Calculated properties

optB88-vdW gives yttrium cobalt oxide (Y6CoO12) (R-3, rhombohedral) a magnetization M of 0.2 Bohr magnetons per atom. PBEsol+SOC predicts that zirconium cobalt nickel silicide (ZrCoNiSi2) (I-4m2, tetragonal) has a magnetization M of 0.1 Bohr magnetons per atom. rVV10 predicts that alpha-oxygen (C2/m, monoclinic) (at 6 GPa) has a magnetization M of 1.0 Bohr magnetons per atom. DFT-HSE06 predicts that Co3Cu (P4/mmm) (remark: doubtful: the run may have ended in a false, metastable or unconverged electronic or spin state) has a magnetization M of 1.4 Bohr magnetons per atom. r2SCAN+rVV10 predicts that CrFePt2Pd2Cu2 (C222) (remark: not the ground state) has a magnetization M of 0.9 Bohr magnetons per atom. DFT-r2SCAN gives hafnium vanadium iodide (HfVI6) (P-31m, trigonal) (remark: not the ground state) a magnetization M of 0.4 Bohr magnetons per atom. DFT-PBEsol gives rhodium nickel phosphide (RhNiP) (F-43m, cubic) (at the lattice parameters of CuNiP) a magnetization M of 0.0 Bohr magnetons per atom. DFT-PBEsol gives Ce2NBi (P4/nmm, tetragonal) a magnetization M of 0.4 Bohr magnetons per atom. DFT-r2SCAN gives Pb2VO4 (I4/mmm) (on the lattice of Ba2VO4) a magnetization M of 0.1 Bohr magnetons per atom. optB88-vdW+U gives samarium osmium germanide (SmOsGe3) (I4mm, tetragonal) (at the lattice parameters of LaOsGe3) a magnetization M of 1.2 Bohr magnetons per atom. DFT-PBEsol predicts that the Ba-Fe-Cd compound Ba2FeCd (R3m, rhombohedral) has a magnetization M of 0.0 Bohr magnetons per atom. DFT-HSE06 gives Sr2MnCdO2Se2 (Cm, monoclinic) (at the lattice parameters of Sr2MnZnO2Se2) a magnetization M of 0.0 Bohr magnetons per atom.